Computed values

DFT (r2SCAN) gives Na(N2H4)2(BH4) (Cc) an effective mass of electrons at an angle of 21° to [101] of 1.1 m0, an effective mass of electrons at an angle of 4° to [10−1] of 1.3 m0 and a conduction-band effective mass along b of 1.4 m0.
r2SCAN+rVV10 gives SnSb11 (P3m1) a lightness (L*) of 90, a CIELAB a* of -2, a CIELAB yellow-blue coordinate b* of 0.00 and a chroma C* of 2.